Computed values

[DFT (LDA)] GeSe, sheet, uniaxially strained by +1.5% along a shortest lattice vector: directionally averaged hole effective mass (harmonic mean) = 0.129 m0, elastic strain energy = 1.202 meV/atom, uniaxial stress as force per unit width (positive for tension) = 0.655 N/m
[PET-OMAD-S (machine-learned potential)] CsSb2 [Fd-3m]: cell volume per atom = 33 Å^3/atom
[DFT-r2SCAN] GeBi3SbTe7 [P3m1], -3% (0001) biaxial strain: calculated lowest direct band-gap energy E_dir = 0.526 eV
[r2SCAN+D3(BJ)-ATM] CsNaPdI2Br4 [I-4m2], at 1.5 GPa: cell volume per atom = 32 Å^3/atom
[DFT-r2SCAN] ScPb2SbO6 [P4/mmm], +2.4% (100) biaxial strain: CBM effective mass = 0.31 m0
[PW91] TiVSiGe [Pm], +1.6% (010) biaxial strain: calculated energy band gap = 0.0 eV
[PET-OMAD-S (machine-learned potential)] NbCoPb [F-43m]: lowest zone-centre optic mode frequency (negative when imaginary) = 181.1 cm^-1
[DFT-PBE] cubic perovskite RbZnF3, +0.5% (111) biaxial strain (remark: doubtful): directionally averaged hole effective mass (harmonic mean) = 1.174 m0
[DFT-r2SCAN] LaScO3 [C2/m], -1.5% (100) biaxial strain: lattice constant a = 13.76 Å, length of lattice vector b = 3.833 Å, c-axis lattice parameter = 6.096 Å, density = 4.799 g cm⁻³, average nearest-neighbor distance = 2.100 Å, minimum distance from Sc to its nearest neighbors = 1.986 Å [experimental value: unstrained LaScO3 (perovskite, Pnma): density = 5.786 g/cm³ (from unit-cell volume)]
[DFT-PBE] ScInN2 [P3m1]: static dielectric constant κ = 13
[DFT-PBEsol] TaNbCN [P3m1]: formation energy from the elements = -0.4 eV atom⁻¹
[DFT (LDA)] InGaS2 [P63mc], +1.5% (0001) biaxial strain: directionally averaged hole effective mass (harmonic mean) = 0.218 m0
[PET-OMat-S (machine-learned potential)] RuCoIrSi6 [I4mm]: cell volume per atom = 15 Å^3/atom
[DFT (LDA)] HgZnSeTe [R3m] (remark: without LO-TO splitting): maximum zone-center phonon frequency (no LO-TO splitting) = 217 cm^-1
[DFT-PBEsol] WMoO6, sheet, +1.6% in-plane biaxial strain (remark: doubtful): conduction band minimum below the vacuum level = 6.8 eV
[DFT-PBEsol] LaYSc2O6 [P4/mmm]: formation energy from the elements = -3.3 eV atom⁻¹